First-principles data

Hg3Br5F (space group P-1)
functional: r2SCAN+rVV10
average QTAIM atomic volume of Hg: 23.6 Å3
average QTAIM atomic volume of Br: 35.7 Å3
average QTAIM atomic volume of F: 16.0 Å3

Sr5Ir6O18 (space group Im-3)
functional: r²SCAN
average QTAIM atomic volume of Sr: 19.3 Å3
average QTAIM atomic volume of Ir: 11.6 Å3
average QTAIM atomic volume of O: 13.1 Å3

SrLa7 (space group Fm-3m)
functional: r²SCAN
average QTAIM atomic volume of La: 40.9 Å3
average QTAIM atomic volume of Sr: 24.3 Å3

Ba2MgAu3Sn4 (space group P-4m2)
functional: r²SCAN
average QTAIM atomic volume of Ba: 27.5 Å3
average QTAIM atomic volume of Mg: 7.9 Å3
average QTAIM atomic volume of Au: 29.4 Å3
average QTAIM atomic volume of Sn: 29.1 Å3

Ac2LiNaTe4 (space group P2/m, No. 10)
functional: r2SCAN+rVV10
average QTAIM atomic volume of Na: 10.2 Å3
average QTAIM atomic volume of Li: 4.8 Å3
average QTAIM atomic volume of Ac: 27.2 Å3
average QTAIM atomic volume of Te: 52.6 Å3

C11H15N3O6S (space group P21, No. 4)
functional: r2SCAN+rVV10
average QTAIM atomic volume of C: 7.4 Å3
average QTAIM atomic volume of H: 5.4 Å3
average QTAIM atomic volume of O: 16.9 Å3
average QTAIM atomic volume of N: 12.9 Å3
average QTAIM atomic volume of S: 6.8 Å3

InCu5 (space group Cmmm, No. 65)
functional: r²SCAN
average QTAIM atomic volume of Cu: 12.5 Å3
average QTAIM atomic volume of In: 15.8 Å3

NbRhSr2O6 (space group Fm-3m, No. 225)
functional: r²SCAN
average QTAIM atomic volume of Sr: 16.1 Å3
average QTAIM atomic volume of Rh: 11.0 Å3
average QTAIM atomic volume of Nb: 8.6 Å3
average QTAIM atomic volume of O: 12.3 Å3

Cu2AsO5 (space group Cmcm, No. 63)
functional: r²SCAN
average QTAIM atomic volume of Cu: 8.6 Å3
average QTAIM atomic volume of As: 6.3 Å3
average QTAIM atomic volume of O: 12.4 Å3

Y5SbAs4 (space group I4/m)
functional: r2SCAN+rVV10
average QTAIM atomic volume of Y: 15.8 Å3
average QTAIM atomic volume of Sb: 38.9 Å3
average QTAIM atomic volume of As: 34.2 Å3

In4ScSrO8 (space group R3m, No. 160)
functional: r²SCAN
average QTAIM atomic volume of Sr: 18.3 Å3
average QTAIM atomic volume of Sc: 8.7 Å3
average QTAIM atomic volume of In: 14.2 Å3
average QTAIM atomic volume of O: 14.9 Å3

NaLi3Ti2O6 (space group C2/m)
functional: r²SCAN
average QTAIM atomic volume of Na: 6.8 Å3
average QTAIM atomic volume of Li: 3.1 Å3
average QTAIM atomic volume of Ti: 6.7 Å3
average QTAIM atomic volume of O: 13.9 Å3

CoNiY2O6 (space group P21/c, No. 14)
functional: r2SCAN+U
average QTAIM atomic volume of Y: 11.8 Å3
average QTAIM atomic volume of Ni: 8.1 Å3
average QTAIM atomic volume of Co: 6.7 Å3
average QTAIM atomic volume of O: 11.4 Å3

RuCoBaGe2 (space group I-4m2, No. 119)
functional: r²SCAN
average QTAIM atomic volume of Ba: 25.8 Å3
average QTAIM atomic volume of Co: 14.7 Å3
average QTAIM atomic volume of Ru: 19.8 Å3
average QTAIM atomic volume of Ge: 21.0 Å3

Tl2K2Te2S (space group C2/m, No. 12)
functional: r2SCAN+rVV10
average QTAIM atomic volume of K: 23.6 Å3
average QTAIM atomic volume of Tl: 32.4 Å3
average QTAIM atomic volume of Te: 52.1 Å3
average QTAIM atomic volume of S: 34.6 Å3

AlAu4Ag (space group Cmmm, No. 65)
functional: r²SCAN
average QTAIM atomic volume of Ag: 15.9 Å3
average QTAIM atomic volume of Au: 21.7 Å3
average QTAIM atomic volume of Al: 5.5 Å3

Rh4Ni3Mn (space group Pmma, No. 51)
functional: r²SCAN
average QTAIM atomic volume of Mn: 9.8 Å3
average QTAIM atomic volume of Ni: 10.7 Å3
average QTAIM atomic volume of Rh: 15.0 Å3

Rb2BaZn2S4 (space group C2/m)
functional: r2SCAN+rVV10
average QTAIM atomic volume of Rb: 28.5 Å3
average QTAIM atomic volume of Ba: 26.3 Å3
average QTAIM atomic volume of Zn: 13.6 Å3
average QTAIM atomic volume of S: 33.7 Å3

AlNi2La6 (space group Immm, No. 71)
functional: r²SCAN
average QTAIM atomic volume of La: 29.5 Å3
average QTAIM atomic volume of Ni: 24.1 Å3
average QTAIM atomic volume of Al: 36.0 Å3

Tl4OIBr (space group P21/m, No. 11)
functional: r2SCAN+rVV10
average QTAIM atomic volume of Tl: 31.0 Å3
average QTAIM atomic volume of O: 15.2 Å3
average QTAIM atomic volume of I: 44.8 Å3
average QTAIM atomic volume of Br: 35.1 Å3

Ti2PdN (space group R3m)
functional: r²SCAN
average QTAIM atomic volume of Ti: 9.6 Å3
average QTAIM atomic volume of Pd: 20.5 Å3
average QTAIM atomic volume of N: 11.0 Å3

Ru3MnTa2 (space group P4/mmm, No. 123)
functional: r²SCAN
average QTAIM atomic volume of Ta: 12.9 Å3
average QTAIM atomic volume of Mn: 11.3 Å3
average QTAIM atomic volume of Ru: 18.2 Å3

Rh4ScCa2As3 (space group P-4m2, No. 115)
functional: r²SCAN
average QTAIM atomic volume of Ca: 13.2 Å3
average QTAIM atomic volume of Sc: 11.0 Å3
average QTAIM atomic volume of Rh: 20.9 Å3
average QTAIM atomic volume of As: 20.0 Å3

LuCsS2 (space group R-3m, No. 166)
functional: r2SCAN+rVV10
average QTAIM atomic volume of Cs: 33.7 Å3
average QTAIM atomic volume of Lu: 14.0 Å3
average QTAIM atomic volume of S: 30.7 Å3